Simulation summary

PW91 predicts that the SrCa2F6(10-10) surface (space group No. 164) (13.6-Å-thick slab) has a theoretical smallest direct gap of 6.208 eV.